At the HSE06 level, trigonal Li2Sn2Te3 in P-3m1, #164 shows a calculated direct band gap of 1.05 eV.
As measured, MoO3 (orthorhombic, Pnma) has a density of 4.692 g/cm³. According to r²SCAN+U, cubic molybdic oxide (MoO3) in P213, #198 has a calculated density of 4.66 g/cm^3.
At the r²SCAN level, tetragonal Zr8Al in I4/mmm, #139 shows a heat of formation of -0.1 eV per atom.
According to r²SCAN, Cu in dilute solid solution in eta-Ti3N2 in R-3m, #166 has a solution energy of Cu of 2.44 eV, an E_sol(Cu) at the solubility limit of 2.46 eV, a V(cell with one Cu solute) − V(pristine cell) of -0.5 Å^3 and a heat of solution at saturation minus that from the element of 0.02 eV.
According to r²SCAN+rVV10, the (100) surface of C12As4N12BrF31 in P1 has a surface energy per unit area of 0.1 J m-2.
At the the RPA on formation and cohesion (on r²SCAN's orbitals) level, tetragonal CaInN in P4/nmm, #129 shows an atomisation energy per atom within the random phase approximation (RPA) of 3.52 eV per atom.
According to r²SCAN+rVV10, tetragonal strontium thioindate (SrIn2S4) in I422, #97 has a calculated density of 4.12 g/cm^3 and an E_coh of 4.03 eV per atom.
According to r²SCAN, a monoclinic ScZr2Ni2(001) slab in C2/m, #12 (no spin) has a work function of 3.8 eV.
According to r²SCAN, the (21-31) face of rhombohedral indium sesquioxide (In2O3) in R-3, #148 (remark: may be polar) has a surface energy per unit area of 1.2 J m-2.
According to GGA-PBEsol, a trigonal Ti3C(0001) slab in P-3m1, #164 has a surface energy per unit area of 1.9 J m-2.
According to r²SCAN+rVV10, the (201) face of orthorhombic AgBi2O2(PO4) in Pna21, #33 has a surface energy per unit area of 0.7 J m-2.
At the HSE06 level, Na3ScCl6 in R-3 shows a calculated E_gap of 5.7 eV.